First-principles data

Crystal & Space group & System & Method & Remark & Result \\
\hline
one N atom replacing one O atom in amorphous In-Zn oxide (In:Zn atomic ratio 1:3) & - & charge -1, as a nitride ion, with N bonded to Zn at 1.89 Å, Zn at 1.94 Å, Zn at 1.96 Å, In at 2.04 Å & DFT-r2SCAN & a learned potential made the glass & highest harmonic vibrational frequency of the defect atoms (host fixed) 695 1/cm; Bader charge on that N atom -1.47 e \\
substrate-free ZrO$_{2}$ film with a thickness of 5 cation layers, cut parallel to the (111) plane of the polar Pca21 crystal & - & polar along c, added NH$_{2}$⁻/H⁺ ion pairs at 1 per 46 Å² cell, anion on the positive face and cation on the negative & r2SCAN+rVV10 & not checked against measurements; sensitive to the arrangement of H; the k-mesh can miss a band edge & ionization energy I at the face with positive polarization charge 6.09 eV; ionization energy of the negative polar surface 6.03 eV; electron affinity (positive polarization face) 2.09 eV; EA (negative polar face) 2.04 eV; computed E$_{g}$ (counting any surface states) 3.99 eV \\
gaseous BHI2 & - & name: diiodoborane & ωB97X-D3(BJ) & - & zero-point vibrational energy 0.359 eV \\
low-density a-InGaZnO$_{4}$ model with ρ = 4.75 g·cm⁻³ & - & metal with a share of the trapped electrons at an O vacancy (charge 0) & HSE06 ΔSCF on r2SCAN geometries & not checked against measurements; a learned potential made the glass; most sites include a lasting rearrangement of the glass & Zn 2p binding energy minus its mean value in the defect-free film (averaged over 7 Zn sites) -0.07 eV; Zn 2p BE shift vs. the defect-free film's Zn mean (lowest of 7 Zn sites) -0.84 eV; Zn 2p BE shift vs. the defect-free film's Zn mean (highest of 7 sites occupied by Zn) 0.47 eV; intersite spread in the chemical shift of the Zn 2p photoelectron binding energy (1σ, restricted to the 7 sites where that atom is Zn) 0.44 eV; site-averaged Zn 2p CLS in 2-fold oxygen coordination (4 sites, site BE minus mean Zn BE in the defect-free film) 0.19 eV; site-averaged Zn 2p CLS in 3-fold oxygen coordination (3 sites, site BE minus mean Zn BE in the defect-free film) -0.40 eV \\
wurtzite zinc oxide & P6$_{3}$mc & cobalt replacing zinc, charge +1, spin 2, about Cs symmetry, nucleus: Zn with 4 O at 1.96 to 2.03 Å, 3.23 Å from the atom with the most spin, mean of 2 alike & PBEsol on HSE06 geometries & not a gapped ground state in this method & zinc-67 nuclear quadrupole coupling constant (NQCC) 9.99 MHz; atomic spin population (Voronoi partitioning) 0.010 electrons \\
gaseous TaCl3(OEt)⁻ & - & singlet, anion of: trichloro(ethoxo)tantalum & PBE0-D3(BJ)//ωB97X-D3(BJ) & - & electronic energy difference (triplet minus singlet) 0.10 eV \\
pair of neutral P atoms in vacuum & - & pair energy minus the sum of the isolated-atom energies, lowest state found & scalar-relativistic MP2 & not checked against measurements & interaction energy at a separation of 0.4 Å 1110.0 eV; interaction energy at a separation of 0.45 Å 812.7 eV; interaction energy at a separation of 0.5 Å 598.4 eV; interaction energy at a separation of 0.6 Å 342.7 eV; interaction energy at a separation of 0.7 Å 210.7 eV; interaction energy at a separation of 0.8 Å 136.8 eV \\
AlN(10-10) with NH$_{2}$ and H coadsorbed one per site on all first-layer Al and N atoms respectively & - & band of the scissor of NH2 bonded to Al (2 modes per cell) at the reacting site after the step N-H* + Hf(NMe2)4 → N-Hf(NMe2)3* + HNMe2, 0.9 nm² supercell & rev-vdW-DF2 & not checked against measurements; the product may have lower forms & I$_{IR}$ per cell (E ⊥ surface) 13 km/mol \\
bixbyite indium(III) oxide & - & nitrogen replacing oxygen paired with germanium replacing indium, charge +1, spin 1/2, on the In site with 6 O at a mean 2.18 Å, about C1 symmetry, nucleus: In with 6 O at 2.12 to 2.29 Å, 4.06 Å from the atom with the most spin & r2SCAN on HSE06 geometries & this charge is never the stable one; the isotropic part lacks core polarization & Fermi contact hyperfine parameter a of ¹¹⁵In -12.9 MHz; axial component of the ¹¹⁵In hyperfine tensor, (A∥ − a$_{iso}$)/2 0.19 MHz \\
amorphous indium gallium zinc oxide with an atomic ratio of In:Ga:Zn = 1:3:2 & - & In atom (bonded to 5 O; to 6 O without the defect; 2.38 Å from the defect) at an O vacancy (charge +2; the missing O was bonded to 2 In and 1 Ga; nearest metals Ga at 2.0 Å, Ga at 2.4 Å, In at 2.4 Å, In at 3.0 Å and Ga at 3.0 Å) & LAK on r2SCAN geometries & such values missed their lab check, which had only other elements; a learned potential made the glass; includes a lasting rearrangement of the glass & ¹¹⁵In nuclear quadrupole coupling constant (C_Q) -129 MHz \\
one Sn atom on free-standing monolayer 1H-MoSe2 with two Se vacancies, one in each face and as close as they can be & - & - & RPBE on r2SCAN+rVV10 geometries & not checked against measurements & barrier to cross the sheet from its landing position 2.73 eV \\
diamond cubic silicon & Fd-3m & substitutional sulfur, charge +1, spin 1/2, about C3v symmetry, nucleus: Si with 4 Si at 2.35 to 2.37 Å, 3.77 Å from the atom with the most spin, mean of 6 alike & DD-PBE0 on HSE06 geometries & - & atomic spin population (Voronoi partitioning) 0.010 electrons \\